At the r2SCAN+rVV10 level, the etch step (*O)2Si(OH)2 + H2O(g) → (*O)Si(OH)3 + *OH (H2O breaking the Si-O back bond; once the site has reacted with 1 H2O) on (101) face of α-cristobalite SiO$_{2}$ carrying 4.9 NH$_{2}$ per nm² (1.63 nm² supercell) (remark: the surface is metastable, as it has a lower form) shows a Si-O distance at the transition state (a bond that the reaction forms) of 1.81 Å, a O-H distance at the transition state (a bond that the reaction forms) of 1.09 Å, a O-H distance at the transition state (a bond that the reaction breaks) of 1.35 Å, a Si-O distance at the transition state (a bond that the reaction breaks) of 1.93 Å and a lower bound on the transition state's imaginary frequency of 471 cm-1.